Q: What does GAM give for a substitutional Cu impurity at the Cr site in AlCr6P (Pm-3, #200) (1 out of 24)?
A: The average DOS within approximately ±0.4 eV of the Fermi level is 0.754 states/eV per atom.

Q: What does DFT-r2SCAN give for neutral antisite Zn on the Mg sublattice (next to 1 Ir, 3 Mg and 12 Zn) in Zn8IrMg3 (P3m1, #156) (36-atom supercell)?
A: The average DOS within approximately ±0.4 eV of the Fermi level is 0.259 states/eV per atom.

Task: estimate the DFT-r2SCAN result for the neutral Ti vacancy (site 2 of 2) in InTi4N2S (P-6m2, #187) (32-atom supercell).
Answer: average DOS within approximately ±0.4 eV of the Fermi level 0.464 states/eV per atom

Q: What does DFT-HSE06 give for neutral antisite Zr on the Hf sublattice in ZrHf3Sc4N8 (R-3m, #166) (32-atom supercell)?
A: The average DOS within approximately ±0.4 eV of the Fermi level is 0.191 states/eV per atom.

Q: What does HISS give for a substitutional W impurity at the Nb site (site 5 of 7) in Nb7HfC6Si2 (P3m1, #156) (x_W = 14.3%)?
A: The average DOS within approximately ±0.4 eV of the Fermi level is 0.270 states/eV per atom.

Task: estimate the DFT-HSE06 result for a substitutional Pb impurity at the Si site in V2LaSi2C (P4/mmm, #123) (1 out of 8).
Answer: average DOS within approximately ±0.4 eV of the Fermi level 0.394 states/eV per atom

Task: estimate the DFT-r2SCAN result for Sn3Rh5 (Cmmm, #65).
Answer: average DOS within approximately ±0.4 eV of the Fermi level 0.502 states/eV per atom

Task: estimate the WC result for a neutral Ba-on-La antisite in BaLa2Se3 (P-3m1) (24-atom cell).
Answer: average DOS within approximately ±0.4 eV of the Fermi level 0.404 states/eV per atom

Q: What does DFT-PBEsol give for a substitutional Ta impurity at the Hf site (site 2 of 2) in Ti4Hf3C7 (R-3m, #166) (x_Ta = 11.1%)?
A: The average DOS within approximately ±0.4 eV of the Fermi level is 0.159 states/eV per atom.

Q: What does DFT-PBEsol give for Ta2CN (P-3m1, #164)?
A: The average DOS within approximately ±0.4 eV of the Fermi level is 0.439 states/eV per atom.

Q: What does r²SCAN+D3(BJ) give for a substitutional Ta impurity at the Re site in ReCa3O6 (P21/c, #14) (1 out of 4)?
A: The average DOS within approximately ±0.4 eV of the Fermi level is 0.239 states/eV per atom, the spin polarization near the Fermi level is 72.57 %, the total magnetic moment per cell is 2 μ_B and the max. atomic spin moment ms is 0.394 μ_B.

Q: What does r²SCAN+D3(BJ)+SOC give for SnNb2C (Cmcm, #63)?
A: The average DOS within approximately ±0.4 eV of the Fermi level is 0.459 states/eV per atom.

Task: estimate the vdW-DF-cx result for a substitutional Zn impurity at the Co site in Sn7Co2La3 (P2/m, #10) (1 out of 4).
Answer: average DOS within approximately ±0.4 eV of the Fermi level 0.522 states/eV per atom

Q: What does rev-vdW-DF2 give for P substituting for S (site 4 of 4) in Pt5S4Se3Te3 (P1) (1 in 8)?
A: The average DOS within approximately ±0.4 eV of the Fermi level is 0.251 states/eV per atom.

Task: estimate the DFT-r2SCAN result for SnAu3Ag (C2/c, #15) (remark: doubtful: this method may have relaxed the cell to another structure than the given one).
Answer: average DOS within approximately ±0.4 eV of the Fermi level 0.279 states/eV per atom

Task: estimate the SOGGA result for a neutral N interstitial defect in AuPtBaAs2 (P4/nmm, #129) (30-atom supercell).
Answer: average DOS within approximately ±0.4 eV of the Fermi level 0.344 states/eV per atom